DFT results

| Formula | Space group | Case | Theory | Result |
|---|---|---|---|---|
| BeHCO | P-3m1 | - | the Bethe-Salpeter equation (on r2SCAN's bands) | E_b^BSE (lowest singlet exciton) 0.432 eV; energy of the lowest singlet exciton relative to the lowest triplet 12.3 meV |
| LiHS | #40 | - | the Bethe-Salpeter equation (on r2SCAN's bands) | E_b^BSE (lowest singlet exciton) 0.808 eV; energy separation from S_1 to the first bright excitonic state 0.000 meV; total oscillator strength f_tot of the first bright exciton 0.37 per nm³; energy of the lowest singlet exciton relative to the lowest triplet 487.5 meV |
| LiYCl4 | #125 | - | the Bethe-Salpeter equation (on r2SCAN's bands) | E_b^BSE (lowest singlet exciton) 1.071 eV; energy separation from S_1 to the first bright excitonic state 94 meV; total oscillator strength f_tot of the first bright exciton 0.70 per nm³; energy of the lowest singlet exciton relative to the lowest triplet 31.9 meV |
| Li2B4O7 | #2 | gap: G0W0 | the Bethe-Salpeter equation (on r2SCAN's bands) | E_b^BSE (lowest singlet exciton) 1.749 eV; energy separation from S_1 to the first bright excitonic state 405 meV; energy of the first non-dark singlet exciton relative to the lowest singlet 9 meV; total oscillator strength f_tot of the first bright exciton 0.15 per nm³; f_osc (first bright exciton, optimal polarization) 0.5 per nm³; energy of the lowest singlet exciton relative to the lowest triplet 278.0 meV |
| Rb2Ge2O5 | #155 | gap: G0W0 | the Bethe-Salpeter equation (on r2SCAN's bands) | E_b^BSE (lowest singlet exciton) 1.212 eV; energy separation from S_1 to the first bright excitonic state 0.000 meV; energy of the first non-dark singlet exciton relative to the lowest singlet 0.000 meV; total oscillator strength f_tot of the first bright exciton 0.69 per nm³; f_osc (first bright exciton, optimal polarization) 1.0 per nm³; energy of the lowest singlet exciton relative to the lowest triplet 294.4 meV |
| NaLi4InO4 | #12 | - | the Bethe-Salpeter equation (on r2SCAN's bands) | E_b^BSE (lowest singlet exciton) 0.670 eV; energy separation from S_1 to the first bright excitonic state 0.000 meV; total oscillator strength f_tot of the first bright exciton 1.27 per nm³; f_osc (first bright exciton, optimal polarization) 3.8 per nm³; energy of the lowest singlet exciton relative to the lowest triplet 154.0 meV |
| KScOF2 | #123 | - | the Bethe-Salpeter equation (on r2SCAN's bands) | E_b^BSE (lowest singlet exciton) 1.519 eV; energy separation from S_1 to the first bright excitonic state 114 meV; energy of the first non-dark singlet exciton relative to the lowest singlet 114 meV; total oscillator strength f_tot of the first bright exciton 0.14 per nm³; f_osc (first bright exciton, optimal polarization) 0.2 per nm³; energy of the lowest singlet exciton relative to the lowest triplet 46.5 meV |
| Cs3BeI5 | #140 | - | the Bethe-Salpeter equation (on r2SCAN's bands) | E_b^BSE (lowest singlet exciton) 0.818 eV; energy separation from S_1 to the first bright excitonic state 112 meV; energy of the first non-dark singlet exciton relative to the lowest singlet 112 meV; total oscillator strength f_tot of the first bright exciton 0.14 per nm³; f_osc (first bright exciton, optimal polarization) 0.2 per nm³; energy of the lowest singlet exciton relative to the lowest triplet 315.8 meV |
| LiCN | #59 | gap: G0W0 | the Bethe-Salpeter equation (on r2SCAN's bands) | E_b^BSE (lowest singlet exciton) 2.385 eV; energy separation from S_1 to the first bright excitonic state 0.000 meV; total oscillator strength f_tot of the first bright exciton 1.67 per nm³; energy of the lowest singlet exciton relative to the lowest triplet 1195.1 meV |
| Mg5Zn3Ta4O18 | #143 | gap: G0W0 | the Bethe-Salpeter equation (on r2SCAN's bands) | E_b^BSE (lowest singlet exciton) 0.701 eV; energy separation from S_1 to the first bright excitonic state 0.000 meV; energy of the first non-dark singlet exciton relative to the lowest singlet 0.000 meV; total oscillator strength f_tot of the first bright exciton 0.16 per nm³; f_osc (first bright exciton, optimal polarization) 0.2 per nm³; energy of the lowest singlet exciton relative to the lowest triplet 154.1 meV |
| Li2B5N5(BH4)2 | #1 | - | the Bethe-Salpeter equation (on r2SCAN's bands) | E_b^BSE (lowest singlet exciton) 1.113 eV; energy separation from S_1 to the first bright excitonic state 0.000 meV; energy of the first non-dark singlet exciton relative to the lowest singlet 0.000 meV; total oscillator strength f_tot of the first bright exciton 5.51 per nm³; f_osc (first bright exciton, optimal polarization) 16.5 per nm³; energy of the lowest singlet exciton relative to the lowest triplet 104.7 meV |
| CsNbN2 | #122 | - | the Bethe-Salpeter equation (on r2SCAN's bands) | E_b^BSE (lowest singlet exciton) 0.150 eV; energy separation from S_1 to the first bright excitonic state 0.000 meV; energy of the first non-dark singlet exciton relative to the lowest singlet 0.000 meV; total oscillator strength f_tot of the first bright exciton 1.37 per nm³; f_osc (first bright exciton, optimal polarization) 2.1 per nm³; energy of the lowest singlet exciton relative to the lowest triplet 17.6 meV |